r²SCAN gives orthorhombic VCr2SiB5 (Pmm2) (spin-restricted) a volume of 8.7 Å³/atom.

phonons alone in r2SCAN, at 300 K predicts that tetragonal K3Au2 (P4_2/mnm) has a mean free path of electrons at 300 K in r2SCAN of 10.5 nm.